Computed values

formula & space group & theory & absorption of a small sphere in water (400 to 700 nm) [μm²/μm³] & absorption of a small sphere in water (700 to 1350 nm) [μm²/μm³] \\
\hline
ZrTi3N4 & Pm-3m & DFT-r2SCAN & 47 & 1.4 \\
La2Ir3ZnAl4 & P-4m2 & DFT-r2SCAN & 16 & 5.6 \\
NiInGa & F-43m & DFT-r2SCAN & 15 & 4.7 \\
trigonal Ti$_4$Ge$_2$CN & P$\bar{3}$m1 & DFT-r2SCAN & 14 & 6.3 \\
rhombohedral AlNi$_8$Sc$_3$ & R3m & DFT-r2SCAN & 17 & 3.8 \\
Y6SnAs2S3 & C2/m & DFT-r2SCAN & 15 & 15 \\
orthorhombic ZrNi$_2$Ge & Cmcm & DFT-r2SCAN & 14 & 4.3 \\
AgRh2Te4 & Fd-3m & r2SCAN+rVV10 & 16 & 5.6 \\
tetragonal GaNi$_2$LaP & P4/nmm & DFT-r2SCAN & 20 & 7.9 \\
monoclinic In$_5$La$_4$Ge$_2$ & P2/m & DFT-r2SCAN & 17 & 5.5 \\
orthorhombic VTiSi & Pnma & DFT-r2SCAN & 13 & 5.0 \\
hexagonal Cd$_2$Pr & P6/mmm & DFT-r2SCAN & 17 & 5.9 \\
trigonal CdCu$_2$Cs$_3$Br$_9$ & P$\bar{3}$m1 & r2SCAN+U+rVV10 & 5.0 & 24 \\
tetragonal Pt$_2$Zr$_2$La & I4/mmm & DFT-r2SCAN & 19 & 6.2 \\
monoclinic TaZr$_3$Hf$_2$N$_6$ & C2/m & DFT-r2SCAN & 50 & 0.91 \\
hexagonal Sn$_2$Pt$_2$Mg$_3$ & P6$_3$/mmc & DFT-r2SCAN & 19 & 4.9 \\
orthorhombic IrRhNiV & Pmmm & DFT-r2SCAN & 6.6 & 2.1 \\
orthorhombic Zn$_5$Cu$_6$Mg & Cmmm & DFT-r2SCAN & 25 & 0.61 \\
tetragonal Bi$_2$PtCa & P4/nmm & r2SCAN+rVV10 & 25 & 4.1 \\
monoclinic Ga$_4$Ag$_7$Ca$_3$ & C2/m & DFT-r2SCAN & 22 & 4.1 \\
cubic Zn$_4$TaHf & F$\bar{4}$3m & DFT-r2SCAN & 17 & 5.1 \\
cubic GaNiFeV & F$\bar{4}$3m & DFT-r2SCAN & 11 & 3.9 \\
V8C2N & C2/m & DFT-r2SCAN & 11 & 4.1 \\
orthorhombic Bi$_5$Au$_6$ & Cmmm & DFT-r2SCAN & 13 & 3.3 \\